formula	space group	theory	result
LiCuAs3P	P21	HSE06	calculated bandgap energy 1.16 eV
Cu₂MgIn₂S₅	Cm	AMSET without the carriers' screening of phonons (r2SCAN's bands fitted to HSE06's, with spin-orbit coupling)	Fröhlich scattering fraction for electrons in the impurity-free crystal at 600 K 95 %; best-to-worst-axis S²σ ratio at 600 K from AMSET, at the electron concentration that maximizes the best-axis S²σ 1.2; peak n-type thermoelectric power factor S²σ at 600 K along the most favorable axis, from AMSET 5.8 μW/(cm K²); electron conductivity σn at 600 K (10¹⁹ electrons/cm³, AMSET) 142 S/cm; electron mobility at n = 10¹⁹ cm⁻³ and 600 K (AMSET) 89 cm²/(V s)
Y₂Ge₂O₇	C2/m	r2SCAN	calculated bandgap energy 4.77 eV
Pb2MoO4	P-4	r2SCAN	average volume per atom 16.4 A^3/atom